formula  space group  system  method  spectral reflectance at 589 nm [%]  refractive index n (λ = 589 nm)  k at 589 nm  refractive index n (λ = 193 nm)  k at 193 nm
MgZn7O8 (magnesium zinc oxide)  No. 119  Ga dopant on a Zn site (site 2 of 2), substituted fraction x = 1/14  GAM  5.582  1.618  0.029  1.982  0.627
In5CN4  No. 87  -  v2-sregTM  19.63  2.475  0.492  1.466  2.002